{"compound": "YMoB4", "space_group": "Pbam, no. 55", "system": "temperature: 193, mass of: B, mass: 92.0", "method": "Boltzmann equation in r2SCAN, with B's mass set to 92", "share of κ_lat due to interband phonon tunnelling at 193 K (r2SCAN, Boltzmann equation, mass substitution on one element) [%]": 0.89, "four-phonon scattering fraction for heat-carrying modes at 193 K from the Boltzmann transport equation with r2SCAN and an altered atomic mass for one element [%]": 0.80, "mean free path above which phonons carry half of the heat at 193 K (Boltzmann transport equation, r²SCAN, altered mass for one element) [nm]": 116.6, "κ_ph,a (193 K, r2SCAN BTE, modified mass for one atomic species) [W m-1 K-1]": 24.52, "b-axis lattice thermal conductivity at 193 K (BTE, r2SCAN) with the atomic mass of one element changed [W m-1 K-1]": 20.43, "κ_L along c at 193 K (r2SCAN BTE, mass of one atomic species changed) [W m-1 K-1]": 22.83}